First-principles data

rhombohedral TaNb2W4Mo (space group R-3m)
functional: HSE06
N(E) within ~0.2 eV of EF: 0.457 states/eV per atom
polycrystalline shear modulus in the Voigt-Reuss-Hill approximation: 94.12 GPa
VRH Young's modulus: 252.8 GPa
elastic stiffness c11: 374.6 GPa
elastic stiffness c12: 215.9 GPa
elastic stiffness c13: 205.4 GPa

tetragonal TiSi (titanium monosilicide) (space group P4/mmm)
functional: SCAN
N(E) within ~0.2 eV of EF: 0.540 states/eV per atom

rhombohedral Lu2SiSe (space group R-3m), on the lattice of Sc2SiSe
functional: r²SCAN
N(E) within ~0.2 eV of EF: 0.209 states/eV per atom
mean Fermi velocity ⟨vF⟩: 5.776 10⁵ m/s

tetragonal CoRu2Cu (space group P4/mmm)
functional: PBEsol
N(E) within ~0.2 eV of EF: 1.217 states/eV per atom
mean Fermi velocity ⟨vF⟩: 3.278 10⁵ m/s
spin polarization P close to the Fermi level: -12.40 %
maximum atom-resolved spin moment: 0.627 μ_B
orbital contribution to the magnetic moment of the most magnetic element: 0.023 μ_B